formula, space group, theory, remark, result
BiS6Y3, "P21/m, #11", r2SCAN shifted to the HSE06 gap+SOC, -, refractive index at 589 nm (at 45° from a) 3.11; refractive index at 589 nm (at 26° from c) 3.26; refractive index at 589 nm (along b) 3.29
BaO5Ru, "R-3c, #167", r2SCAN shifted to the HSE06 gap, -, calculated onset above band gap 0.11 eV; onset of direct absorption at 10 per μm 2.32 eV; direct absorption at 589 nm 0.00 per μm; efficiency of an ideal solar cell 0.5 μm thick by direct absorption 17.3 %
BiLa4S2Se, "P2/m, #10", r2SCAN+rVV10, -, colour CIELAB (L*) 57; colour CIELAB (a*) -4; colour CIELAB (b*) -6; colour CIELAB (C*) 7
Ag4Al2Sr3, "C2/m, #12", r2SCAN, -, mean Bader charge (Sr) 1.36 e; mean Bader charge (Ag) -1.25 e; mean Bader charge (Al) 0.46 e
Hf2Mg2Zr, "I4/mmm, #139", r2SCAN, -, volume 22.3 Å³/atom
AgCuSe3Zr, "P21/m, #11", r2SCAN, -, "electrons per atom (filled shells, Ag 4d) 9.9; band centre from the valence band top (filled shells, Ag 4d) -4.03 eV; electrons per atom (filled shells, Cu 3d) 9.7; band centre from the valence band top (filled shells, Cu 3d) -2.72 eV; electrons per atom (filled shells, Zr 4d) 2.7; electrons per atom (filled shells, Se 4p) 4.7"
BiBr6RbTl, "P312, #149", HSE06, -, sizes of the largest moments within atomic spheres (Tl) 0.29 μB
CuO8Ta2Zn2, "C2/c, #15", r2SCAN+U, -, Curie Weiss temperature 13 K
Ir2MgSc, "P4/mmm, #123", r2SCAN, -, reflectance (450 nm) 51 %; reflectance (550 nm) 56 %; reflectance (633 nm) 55 %; reflectance (650 nm) 54 %
Y2Sc4Si3O2, I4/mmm, r2SCAN, -, formation energy -1.73 eV/atom
Mo3Nb4V, "Pmmm, #47", r2SCAN, "metallic, and in good metals electrons carry most of the heat", bulk over shear modulus 2.80; longitudinal sound speed 5.70 km/s; transverse sound speed 2.80 km/s; mean sound speed 3.15 km/s; Debye temperature 368 K; minimum lattice thermal conductivity 0.97 W/(m K)
Rb3Ac3PaSe8, R-3m, HSE06, -, calculated least direct gap 2.22 eV